DFT results

MgCu2-type ZrW2 by r²SCAN => single-axis rms displacement u_rms (Zr, 0 K) 0.034 angstrom, single-axis rms displacement u_rms (W, 0 K) 0.026 angstrom
CdSnF6 (cadmium tin fluoride) (R-3, no. 148) by r²SCAN => single-axis rms displacement u_rms (Cd, 0 K) 0.042 angstrom, single-axis rms displacement u_rms (Sn, 0 K) 0.038 angstrom, single-axis rms displacement u_rms (F, 0 K) 0.070 angstrom
BaZn2Sn2O7 (barium zinc tin oxide) (I4/mmm, no. 139) by r²SCAN => single-axis rms displacement u_rms (Ba, 0 K) 0.036 angstrom, single-axis rms displacement u_rms (Zn, 0 K) 0.043 angstrom, single-axis rms displacement u_rms (Sn, 0 K) 0.029 angstrom, single-axis rms displacement u_rms (O, 0 K) 0.060 angstrom
Ba3InRuIrO9 (P63mc, no. 186) by r²SCAN => single-axis rms displacement u_rms (Ba, 0 K) 0.037 angstrom, single-axis rms displacement u_rms (In, 0 K) 0.030 angstrom, single-axis rms displacement u_rms (Ru, 0 K) 0.030 angstrom, single-axis rms displacement u_rms (Ir, 0 K) 0.026 angstrom, single-axis rms displacement u_rms (O, 0 K) 0.063 angstrom
Hf(AsO4)F (C2/m, no. 12) by r²SCAN => single-axis rms displacement u_rms (Hf, 0 K) 0.028 angstrom, single-axis rms displacement u_rms (As, 0 K) 0.032 angstrom, single-axis rms displacement u_rms (O, 0 K) 0.059 angstrom, single-axis rms displacement u_rms (F, 0 K) 0.061 angstrom
La3Nb2N6 (I4/mmm) by r²SCAN => single-axis rms displacement u_rms (La, 0 K) 0.034 angstrom, single-axis rms displacement u_rms (Nb, 0 K) 0.031 angstrom, single-axis rms displacement u_rms (N, 0 K) 0.063 angstrom
CdSb2O6 (P-31m, no. 162) by r²SCAN => single-axis rms displacement u_rms (Cd, 0 K) 0.038 angstrom, single-axis rms displacement u_rms (Sb, 0 K) 0.030 angstrom, single-axis rms displacement u_rms (O, 0 K) 0.054 angstrom
Zr2FeNiSb2 (I-42d) by r²SCAN => single-axis rms displacement u_rms (Zr, 0 K) 0.034 angstrom, single-axis rms displacement u_rms (Fe, 0 K) 0.038 angstrom, single-axis rms displacement u_rms (Ni, 0 K) 0.040 angstrom, single-axis rms displacement u_rms (Sb, 0 K) 0.032 angstrom
Ba2Mg3F10 (barium magnesium fluoride) (C2/m, no. 12) by r²SCAN => single-axis rms displacement u_rms (Ba, 0 K) 0.038 angstrom, single-axis rms displacement u_rms (Mg, 0 K) 0.050 angstrom, single-axis rms displacement u_rms (F, 0 K) 0.064 angstrom
strontium pyroantimonate (Imma, no. 74) by r²SCAN => single-axis rms displacement u_rms (Sr, 0 K) 0.041 angstrom, single-axis rms displacement u_rms (Sb, 0 K) 0.028 angstrom, single-axis rms displacement u_rms (O, 0 K) 0.055 angstrom
sphene (calcium titanium silicate) (C2/c, no. 15) by r²SCAN => single-axis rms displacement u_rms (Ca, 0 K) 0.054 angstrom, single-axis rms displacement u_rms (Ti, 0 K) 0.040 angstrom, single-axis rms displacement u_rms (Si, 0 K) 0.040 angstrom, single-axis rms displacement u_rms (O, 0 K) 0.055 angstrom
Ba8Te4Se3S (R-3m) by r²SCAN+rVV10 => single-axis rms displacement u_rms (Ba, 0 K) 0.041 angstrom, single-axis rms displacement u_rms (Te, 0 K) 0.042 angstrom, single-axis rms displacement u_rms (Se, 0 K) 0.047 angstrom, single-axis rms displacement u_rms (S, 0 K) 0.060 angstrom
Ta4CoP (tantalum cobalt phosphide) (P4/mcc, no. 124) by r²SCAN => single-axis rms displacement u_rms (Ta, 0 K) 0.028 angstrom, single-axis rms displacement u_rms (Co, 0 K) 0.035 angstrom, single-axis rms displacement u_rms (P, 0 K) 0.043 angstrom
RbNaO (rubidium sodium oxide) (P4/nmm, no. 129) by r²SCAN => single-axis rms displacement u_rms (Rb, 0 K) 0.054 angstrom, single-axis rms displacement u_rms (Na, 0 K) 0.063 angstrom, single-axis rms displacement u_rms (O, 0 K) 0.069 angstrom
Ba2AgAs (barium silver arsenide) (Fm-3m, no. 225) by r²SCAN+rVV10 => single-axis rms displacement u_rms (Ba, 0 K) 0.044 angstrom, single-axis rms displacement u_rms (Ag, 0 K) 0.053 angstrom, single-axis rms displacement u_rms (As, 0 K) 0.049 angstrom
CsIOF4 (Pnma, no. 62) by r²SCAN => single-axis rms displacement u_rms (Cs, 0 K) 0.052 angstrom, single-axis rms displacement u_rms (I, 0 K) 0.045 angstrom, single-axis rms displacement u_rms (O, 0 K) 0.076 angstrom, single-axis rms displacement u_rms (F, 0 K) 0.084 angstrom
CsCeS2 (cesium cerium sulfide) (R-3m, no. 166) by r²SCAN+rVV10 => single-axis rms displacement u_rms (Cs, 0 K) 0.047 angstrom, single-axis rms displacement u_rms (Ce, 0 K) 0.036 angstrom, single-axis rms displacement u_rms (S, 0 K) 0.055 angstrom
ordered Ag2Te0.5Se2.5 (I4/m, no. 87) by r²SCAN => single-axis rms displacement u_rms (Ag, 0 K) 0.046 angstrom, single-axis rms displacement u_rms (Te, 0 K) 0.038 angstrom, single-axis rms displacement u_rms (Se, 0 K) 0.052 angstrom
CsGd2Ag3Te5 (Cmcm) by r²SCAN+rVV10 => single-axis rms displacement u_rms (Cs, 0 K) 0.048 angstrom, single-axis rms displacement u_rms (Ag, 0 K) 0.050 angstrom, single-axis rms displacement u_rms (Gd, 0 K) 0.039 angstrom, single-axis rms displacement u_rms (Te, 0 K) 0.040 angstrom
SrMnPtO6 (strontium manganese platinum oxide) (P312, no. 149) by r²SCAN => single-axis rms displacement u_rms (Sr, 0 K) 0.043 angstrom, single-axis rms displacement u_rms (Mn, 0 K) 0.038 angstrom, single-axis rms displacement u_rms (Pt, 0 K) 0.028 angstrom, single-axis rms displacement u_rms (O, 0 K) 0.057 angstrom
Ag2FeGeSe4 (Pmn21, no. 31) by r²SCAN => single-axis rms displacement u_rms (Ag, 0 K) 0.055 angstrom, single-axis rms displacement u_rms (Fe, 0 K) 0.050 angstrom, single-axis rms displacement u_rms (Ge, 0 K) 0.043 angstrom, single-axis rms displacement u_rms (Se, 0 K) 0.046 angstrom
calcium metagermanate (C2/c, no. 15) by r²SCAN => single-axis rms displacement u_rms (Ca, 0 K) 0.049 angstrom, single-axis rms displacement u_rms (Ge, 0 K) 0.036 angstrom, single-axis rms displacement u_rms (O, 0 K) 0.059 angstrom
KLYF (P21/c, no. 14) by r²SCAN => single-axis rms displacement u_rms (K, 0 K) 0.059 angstrom, single-axis rms displacement u_rms (Li, 0 K) 0.084 angstrom, single-axis rms displacement u_rms (Y, 0 K) 0.036 angstrom, single-axis rms displacement u_rms (F, 0 K) 0.065 angstrom
K2MgZn2Se4 (potassium magnesium zinc selenide) (C2/m, no. 12) by r²SCAN+rVV10 => single-axis rms displacement u_rms (K, 0 K) 0.065 angstrom, single-axis rms displacement u_rms (Mg, 0 K) 0.071 angstrom, single-axis rms displacement u_rms (Zn, 0 K) 0.050 angstrom, single-axis rms displacement u_rms (Se, 0 K) 0.046 angstrom